First-principles data

formula  space group  case  theory  remark  result
LaGaTe₂ (111) surface  Cmcm, No. 63  -  r2SCAN+rVV10  -  workfunction 3.3 eV
Sc3Ge2  P4/mbm  -  r2SCAN  the magnetic order is undecided  site magnetic moment (max.) 0.05 μ_B; net magnetization 0.03 T; absolute value of the spin polarization at EF 9 %; energetic preference for ferromagnetism over the lowest-lying alternative ordering 0.0 meV per magnetic atom
Ca5In2Sb6  Pbam  (041) surface  r2SCAN  -  specific surface energy 0.6 J/m2
Ag₂SnTe₂S  Cmc2₁, No. 36  -  DD-RSH-CAM  -  calculated band gap energy Eg from DD-RSH-CAM 0.84 eV
Y₂PbO  I4̄2d, No. 122  point defect V_Y⁰, Y-rich growth conditions  r2SCAN  -  defect formation enthalpy ΔHf 1.9 eV
Eu₂Te₅  Cmcm, No. 63  -  r2SCAN+rVV10  -  volume 31 Å^3/atom
Tm3O4Cl  Cmcm  -  r2SCAN+rVV10  -  volume 16 Å^3/atom
ZnGaGeAs₃ (310) surface  P222₁, No. 17  slab: large  RPBE  -  RPBE adsorption energy of H -0.48 eV